Calculated properties

4H-carborundum, Cd substitutional on Si (Cd$_\text{Si}$), 4H polytype, charge 0, spin 1, on the hexagonal site of Si, about Cs symmetry by DD-PBE0 on HSE06 geometries => spin population summed over all C atoms 1.74 electrons, spin population summed over all Cd atoms 0.15 electrons, spin population summed over all Si atoms 0.11 electrons